DFT results

[r2SCAN+rVV10] W(N3)6 (P-3), (12-30) surface (remark: perhaps lowered by a distortion): surface energy γ = 0.12 J/m²